Simulation summary

PBE predicts that Ru2TiTa (P4/mmm, #123) (+1.5% shear deformation between [110] and [001]) has a ⟨vF⟩ of 3.285 10⁵ m/s, an E(ε) − E(0) of 0.972 meV per atom and a shearing stress (τ) of 1.365 GPa.
PET-OMat-S (machine-learned potential) predicts that CaAl2PbO6 (P4/mmm) (at 1.5 GPa) has a V/N of 10.8 Å³/atom.
PBEsol gives PdCo3RuSi10 (Cm, #8) (at 12 GPa) a V/N of 12.7 Å³/atom.
rev-vdW-DF2 gives Tl2SnTe3 (C2/m) a shortest center-to-vertex distance in the Te coordination polyhedron of 2.760 Å and a longest Te–neighbour distance in the first coordination sphere of 2.850 Å.
MACE-MPA-0 (machine-learned potential) gives Sn2GdKO6 (P4/mmm, #123) a bulk elastic modulus of 152 GPa.
SevenNet-l3i5 (machine-learned potential) gives CuLi2ClBr2 (P3m1, #156) (remark: doubtful: it includes the strain energy of another functional's geometry) a formation energy from the elements of -1.16 eV per atom.
Stillinger-Weber (force field) gives Cd2HgS2Se (P3m1, #156) (+4.5% shear deformation between [0001] and [11-20]) an E(ε) − E(0) of 4.744 meV per atom and a shearing stress (τ) of 1.305 GPa.
SevenNet-l3i5+D3(BJ) (machine-learned potential) predicts that wurtzite indium(III) nitride has a min. optical phonon freq. at Γ (imag. as negative) of 84.71 cm^-1.
PBEsol gives Ga2Zn3Pt3 (Pmm2, #25) a V/N of 14.5 Å³/atom.
PET-MAD-S 1.6 (machine-learned potential) gives 24R-silicon carbide (R3m, #160) (+0.75% uniaxial deformation along [0001]) an E(ε) − E(0) of 0.812 meV per atom and a uniaxial stress (tension positive) of 3.496 GPa.
MACE-MPA-0 (machine-learned potential) predicts that MgSiAs2 (R-3m) has a formation energy from the elements of -0.14 eV per atom.
PBE predicts that ZnSiN2 (R3m) (+1.5% biaxial strain in the (0001) plane) has a strain along the (0001) plane normal of -0.698 %.